formula	symmetry	system	method	remark	result
monoclinic zirconia	P2_1/c, no. 14	silver substitutional on zirconium, net spin moment: 0 μB for charge +1, 1 μB for charge 0	HISS	the same atoms are lower as another defect; the spin is unsure; one charge is never the lowest (negative U)	ΔQ (+1/0) 4.24 amu^½ Å; largest atomic displacement between the +1 and 0 charge states 0.72 Å
ferroelectric orthorhombic hafnium oxide	-	aluminum substitutional on hafnium complexed with a titanium substitutional on hafnium, charge 0, spin 1/2, about C1 symmetry, nucleus: O with 1 Al at 1.88 Å, 1 Hf at 2.23 Å and 1 Ti at 2.70 Å, with the most spin	DFT-HSE06	a lower, rearranged state exists; the electron may be partly the host's own	¹⁷O principal hyperfine coupling constant (smallest in magnitude) 64.2 MHz; ¹⁷O HFC principal value Aii (second largest in magnitude) 65.0 MHz; principal component of A(¹⁷O) with the largest absolute value -276 MHz; core spin-polarisation contribution to A_iso(¹⁷O) 97.6 MHz